DFT results

Tl5TeI3 (P1); r2SCAN+rVV10; ρ$_{calc}$ 7.23 g cm⁻³; E$_{hull}$ (compound itself excluded from the hull) 79 meV/atom; crystal binding energy relative to isolated atoms 2.60 eV atom⁻¹
Mg$_2$CaCl$_6$ (R-3); r2SCAN+rVV10; ρ$_{calc}$ 2.33 g cm⁻³; E$_{hull}$ (compound itself excluded from the hull) 25 meV/atom; crystal binding energy relative to isolated atoms 3.92 eV atom⁻¹
Bi2AuTe5 (R-3m); r2SCAN+rVV10; ρ$_{calc}$ 8.50 g cm⁻³; E$_{hull}$ (compound itself excluded from the hull) 80 meV/atom; crystal binding energy relative to isolated atoms 2.79 eV atom⁻¹; electronic DOS g(E$_F$) 0.55 per eV per atom
WSnK$_2$O$_6$ (Fm-3m); r2SCAN; ρ$_{calc}$ 6.27 g cm⁻³; crystal binding energy relative to isolated atoms 5.15 eV atom⁻¹
Rb$_3$Sb$_2$Cl$_9$ (P-3m1); r2SCAN+rVV10; ρ$_{calc}$ 3.17 g cm⁻³; E$_{hull}$ (compound itself excluded from the hull) 12 meV/atom; crystal binding energy relative to isolated atoms 3.07 eV atom⁻¹
Hg$_3$Cu$_2$Cl$_8$ (R-3m); r2SCAN+rVV10; ρ$_{calc}$ 5.59 g cm⁻³; E$_{hull}$ (compound itself excluded from the hull) 32 meV/atom; crystal binding energy relative to isolated atoms 2.37 eV atom⁻¹
Bi$_2$Pt$_6$P (I4/mmm); PBE; ρ$_{calc}$ 16.11 g cm⁻³; E$_{hull}$ (compound itself excluded from the hull) 27 meV/atom; crystal binding energy relative to isolated atoms 4.89 eV atom⁻¹; electronic DOS g(E$_F$) 0.52 per eV per atom
NiErSi$_2$ (Cmcm); r2SCAN; ρ$_{calc}$ 7.43 g cm⁻³; E$_{hull}$ (compound itself excluded from the hull) -28 meV/atom; electronic DOS g(E$_F$) 0.33 per eV per atom